DFT results

Formula; Symmetry; Case; Functional; Remark; Result; expt.
Ag3Cu3Al2; Pm; -; DFT (PBE); -; formation energy -0.1 eV per atom; -
Ta-Al compound TaAl2; Fm-3m, cubic; -; DFT (PBE); -; "density 6.352 g/cm³; mean distance to the nearest neighbour 2.712 Å; lattice constant a 6.263 Å; mean distance from the Ta site to its 8 nearest neighbours 2.712 Å"; -
Th2P2SeS; P2_1/m, monoclinic; at 4 GPa; r2SCAN meta-GGA; -; density of states within about 0.4 eV of the Fermi level 0.237 states/eV per atom; -
Ge5Si; Imm2; +1% biaxial strain in the (001) plane; optB88-vdW; -; volume 24 Å³ per atom; -
cobalt aluminum oxide CoAlO3; R-3, rhombohedral; at 3 GPa; DFT (PBEsol); -; volume 8 Å³ per atom; -
MgCdPI; P3m1, trigonal; under biaxial strain of -1% in the (0001) plane; PET-OMAD-S+D3(BJ) (machine-learned potential); without LO-TO splitting; highest zone-center phonon 398 cm⁻¹; -
niobium(IV) carbide (NbC); P6_3/mmc, hexagonal; -; DFT (PBE); -; "density of states within about 0.2 eV of the Fermi level 0.468 states/eV per atom; mean Fermi velocity 5.770 10⁵ m/s"; -
TiVO4; Cmmm; -1.6% biaxial strain in the (100) plane; PBE+U; -; "density of states within about 0.2 eV of the Fermi level 0.368 states/eV per atom; spin polarisation near the Fermi level 100 %; largest spin moment on one atom 1.055 μB"; -
GeTiO4; I4_1md, tetragonal; -; DFT (PBE); -; lowest optical phonon at the zone centre (negative if imaginary) -35.39 cm⁻¹; -
vanadium gallium sulfide V4GaS8; F-43m, cubic; +2.4% uniaxial strain parallel to [001]; r2SCAN meta-GGA; doubtful: the average over energy may be far from the value at the Fermi level itself, and can even change the other way; "density of states within about 0.4 eV of the Fermi level 0.281 states/eV per atom; spin polarisation near the Fermi level -34.64 %"; -
BaMgSe2; R-3m; at 2 GPa; LAK; -; calculated smallest direct gap 3.024 eV; -
antimony tritelluride (Sb2Te3); R-3m, rhombohedral; -4.5% biaxial strain parallel to (0001), zero out-of-plane strain; MACE-MPA-0+D3(BJ) (machine-learned potential); -; "energy relative to the unstrained cell 38.37 meV/atom; mean in-plane stress, positive in tension -4.759 GPa"; -
SnSi7; Cm; -; r2SCAN meta-GGA; -; mean distance from the Sn site to its 4 nearest neighbours 2.527 Å; -
Ni-Cu compound Ni2Cu3; R-3m, rhombohedral; -; DFT (PBEsol); -; "density 9.379 g/cm³; mean distance to the nearest neighbour 2.467 Å; lattice constant a 2.485 Å; lattice constant c 30.60 Å; mean distance from the Ni site to its 12 nearest neighbours 2.474 Å"; -
θ-Al2O3; C2/m; -2% biaxial strain in the (001) plane; HSE06@PBE; -; calculated smallest direct gap 7.076 eV; unstrained Al2O3 (α, R-3c): band gap = 8.8 eV (300 K)
thallium gallium diselenide (TlGaSe2); -; free-standing 2D crystal; DFT (PBEsol); without LO-TO splitting; highest zone-center phonon 260 cm⁻¹; -